First-principles data

Task: estimate the r2SCAN result for Sc3AlO6 in R-3.
Answer: lattice thermal conductivity in its best direction at 600 K by the Boltzmann equation in r2SCAN 8.52 W/(m K)

Q: What does r2SCAN give for the strontium dysprosium oxide SrDy2O4 in Fd-3m, #227?
A: The lattice thermal conductivity in its best direction at 600 K by the Boltzmann equation in r2SCAN is 6.08 W/(m K).

Task: estimate the r2SCAN result for the magnesium vanadium oxide Mg3V2O8 in Cmce, #64.
Answer: lattice thermal conductivity in its best direction at 600 K by the Boltzmann equation in r2SCAN 5.23 W/(m K)

Task: estimate the r2SCAN result for the dysprosium ruthenium boride DyRu2B in Pnma, #62 (temperature: 600) (remark: without scattering by electrons; metallic, and in good metals electrons carry most of the heat; the lattice part leaves out scattering by electrons, so may be too high).
Answer: lattice thermal conductivity in its best direction at 600 K by the Boltzmann equation in r2SCAN 6.00 W/(m K), mean lattice thermal conductivity with one isotope of each element at 600 K by the Boltzmann equation in r2SCAN 4.68 W/(m K), lattice thermal conductivity along a at 600 K by the Boltzmann equation in r2SCAN 3.69 W/(m K), lattice thermal conductivity along b at 600 K by the Boltzmann equation in r2SCAN 6.00 W/(m K) and lattice thermal conductivity along c at 600 K by the Boltzmann equation in r2SCAN 3.74 W/(m K)

Q: What does r2SCAN give for ZrGe2O6 in P-31m, #162?
A: The lattice thermal conductivity in its best direction at 600 K by the Boltzmann equation in r2SCAN is 8.44 W/(m K).

Q: What does r2SCAN give for orthorhombic Sr2Ge (temperature: 600)?
A: The lattice thermal conductivity in its best direction at 600 K by the Boltzmann equation in r2SCAN is 0.75 W/(m K), the mean lattice thermal conductivity with one isotope of each element at 600 K by the Boltzmann equation in r2SCAN is 0.71 W/(m K), the share of the heat-carrying phonons' scattering that is by four-phonon collisions at 600 K by the Boltzmann equation in r2SCAN is 15.8 %, the free path beyond which half of the heat is carried at 600 K by the Boltzmann equation in r2SCAN is 4.8 nm, the lattice thermal conductivity along a at 600 K by the Boltzmann equation in r2SCAN is 0.68 W/(m K) and the lattice thermal conductivity along b at 600 K by the Boltzmann equation in r2SCAN is 0.70 W/(m K).

Task: estimate the r2SCAN result for the calcium aluminum oxide CaAl2O4 in P63, #173 (temperature: 600).
Answer: lattice thermal conductivity in its best direction at 600 K by the Boltzmann equation in r2SCAN 1.91 W/(m K), mean lattice thermal conductivity with one isotope of each element at 600 K by the Boltzmann equation in r2SCAN 1.88 W/(m K), share of the heat-carrying phonons' scattering that is by four-phonon collisions at 600 K by the Boltzmann equation in r2SCAN 22.5 %, free path beyond which half of the heat is carried at 600 K by the Boltzmann equation in r2SCAN 4.1 nm, lattice thermal conductivity along a at 600 K by the Boltzmann equation in r2SCAN 1.85 W/(m K) and lattice thermal conductivity along b at 600 K by the Boltzmann equation in r2SCAN 1.85 W/(m K)

Q: What does r2SCAN give for Ba3Ga4O9 in P-1?
A: The lattice thermal conductivity in its best direction at 600 K by the Boltzmann equation in r2SCAN is 1.12 W/(m K).

Q: What does r2SCAN give for SrBe3O4 in P-62c?
A: The lattice thermal conductivity in its best direction at 600 K by the Boltzmann equation in r2SCAN is 5.69 W/(m K).

Task: estimate the r2SCAN result for the strontium cerium oxide SrCeO3 in R3c, #161.
Answer: lattice thermal conductivity in its best direction at 600 K by the Boltzmann equation in r2SCAN 2.30 W/(m K)

Task: estimate the r2SCAN result for θ-Al2O3 in C2/m, #12.
Answer: lattice thermal conductivity in its best direction at 600 K by the Boltzmann equation in r2SCAN 22.53 W/(m K)

Task: estimate the r2SCAN result for the aluminum titanium oxide Al4TiO8 in C2/m, #12.
Answer: lattice thermal conductivity in its best direction at 600 K by the Boltzmann equation in r2SCAN 14.28 W/(m K)

Task: estimate the r2SCAN result for the strontium hafnium oxide SrHfO3 in Pnma, #62.
Answer: lattice thermal conductivity in its best direction at 600 K by the Boltzmann equation in r2SCAN 2.50 W/(m K)